compound & case & method & remark & result \\
\hline
bare W(110) & Cl atom (bonded to 3 W of the surface) of reacted TaCl5 (split into Cl4Ta (on W) and Cl (on W)), coverage 0.88 per nm² & RPBE ΔSCF on r²SCAN+rVV10 geometries & not checked against measurements; other products may be lower & ΔE_B(Cl 2p3/2) + Φ(adsorbate-free surface), relative to the average over 5 Cl bonded to Ta in gaseous TaCl5 -1.61 eV \\
β-Si3N4(0001) surface with 6.0 NH2 and 6.0 NH groups per nm² & Cl atom (in Cl3H5HfN3Ti; bonded to Ti; accepting 2 H bonds from N) of the adsorbed product of the step Hf-N-H* + TiCl4 → Hf-N-TiCl3* + HCl (earlier: HfCl4 binds at N-H and loses Cl as HCl, then NH3 replaces the grafted group's Cl with NH2, releasing HCl (three times)), coverage = 0.67/nm2 & PBEsol ΔSCF on r²SCAN+rVV10 geometries & not checked against measurements; the product may have lower forms & Cl 2p3/2 binding energy minus that of Cl bonded to Ti in gaseous TiCl4 -4.67 eV \\
fluorinated m-HfO2(001) with 7.6 bridging F/nm² & Cl atom (in Cl3Si; bonded to Si; one of 2 alike) of reacted SiCl4 (split into Cl3Si (on Hf and O) and Cl (on Hf)), coverage = 0.95/nm2 & PBEsol ΔSCF on r²SCAN+rVV10 geometries & not checked against measurements; one of several forms of this termination; the surface is metastable, as it has a lower form; other products may be lower & Cl 2p3/2 binding energy minus that of Cl bonded to Si in gaseous SiCl4 -1.13 eV \\
adsorbate-free 4H-SiC(11-20) surface & Cl atom (in BCl2; bonded to B, and to Si of the surface) of reacted BCl3 (split into BCl2 (on C and Si) and Cl (on Si)), coverage = 0.93/nm2 & r²SCAN ΔSCF on r²SCAN+rVV10 geometries & not checked against measurements; other products may be lower & Cl 2p3/2 binding energy minus that of Cl bonded to B in gaseous BCl3 -0.58 eV; initial-state component of the Cl 2p3/2 binding energy shift with respect to Cl bound to B in gaseous BCl3 1.63 eV; core-hole screening part of the Cl 2p3/2 CLS relative to Cl bonded to B in an isolated BCl3 molecule -2.21 eV \\
bare (010) face of beta-Ga2O3 & Cl atom (bonded to 2 Ga of the surface) of reacted TaCl5 (split into Cl4Ta (on Ga and O) and Cl (on Ga)), coverage = 0.73/nm2 & r²SCAN ΔSCF on r²SCAN+rVV10 geometries & not checked against measurements; the surface is metastable, as it has a lower form; other products may be lower & Cl 2p3/2 core-level shift vs. the mean of the 5 Cl atoms bonded to Ta in gas-phase TaCl5 -0.45 eV; initial-state Cl 2p3/2 core-level shift vs. Cl bonded to Ta in gas-phase TaCl5, averaged over 5 such atoms 0.49 eV; screening contribution to the Cl 2p3/2 CLS with respect to Cl bonded to Ta in TaCl5(g), averaged over 5 such reference atoms -0.94 eV \\
pristine α-Al2O3(0001) & Cl atom (bonded to Al of the surface) of the adsorbed product of the step SiCl3* → SiCl2* + Cl* (earlier: Si2Cl6 dissociates at its bond to SiCl3; SiCl3 = trichlorosilyl), coverage = 0.73/nm2 & r²SCAN ΔSCF on r²SCAN+rVV10 geometries & not checked against measurements; the product may have lower forms & Cl 2p3/2 binding energy minus that of Cl bonded to Si in gaseous Si2Cl6 -2.80 eV; initial-state component of the Cl 2p3/2 binding energy shift with respect to Cl bound to Si in gaseous Si2Cl6 -2.15 eV; core-hole screening part of the Cl 2p3/2 CLS relative to Cl bonded to Si in an isolated Si2Cl6 molecule -0.65 eV \\
hydroxyl-covered monoclinic ZrO2(-111) with a bridging OH density of 4.5 × 10¹⁴ cm⁻² & Cl atom (in Cl4Ta; bonded to Ta, and to Zr of the surface; accepting an H bond from O; Cl-Ta 2.47 Å, Cl-surface Zr 2.68 Å) of the adsorbed product of the step O-H* + TaCl5 → O-TaCl4* + HCl, coverage = 0.75/nm2 & PBEsol ΔSCF on r²SCAN+rVV10 geometries & not checked against measurements; the product may have lower forms & Cl 2p3/2 core-level shift vs. the mean of the 5 Cl atoms bonded to Ta in gas-phase TaCl5 -2.27 eV \\
α-quartz SiO2(0001) with a geminal silanol density of 9.7 nm⁻² & Cl atom (in Cl5Si2; bonded to Si; one of 5 alike) of the adsorbed product of the step O-H* + Si2Cl6 → O-Si(SiCl3)Cl2* + HCl (SiCl3 = trichlorosilyl), coverage = 0.70/nm2 & r²SCAN ΔSCF on r²SCAN+rVV10 geometries & not checked against measurements; the product may have lower forms & Cl 2p3/2 binding energy minus that of Cl bonded to Si in gaseous Si2Cl6 -0.50 eV; initial-state component of the Cl 2p3/2 binding energy shift with respect to Cl bound to Si in gaseous Si2Cl6 0.04 eV; core-hole screening part of the Cl 2p3/2 CLS relative to Cl bonded to Si in an isolated Si2Cl6 molecule -0.54 eV \\
bare Mo(110) & Cl atom (bonded to 3 Mo of the surface) of reacted SiH3Cl (split into SiH2 (on Mo), H (on Mo) and Cl (on Mo)), coverage 0.89 per nm² & r²SCAN ΔSCF on r²SCAN+rVV10 geometries & not checked against measurements; other products may be lower & BE(Cl 2p3/2) + Φ(adsorbate-free surface) − BE(Cl 2p3/2, Cl bonded to Si in SiH3Cl gas) -2.26 eV; Cl 2p3/2 BE shift, initial-state part (adsorbate-free surface WF added, reference: Cl bonded to Si in gas-phase SiH3Cl) 1.25 eV; Cl 2p3/2 BE shift due to final-state effects, referenced to Cl bound to Si in SiH3Cl vapor (WF of the adsorbate-free surface added to the BE) -3.51 eV \\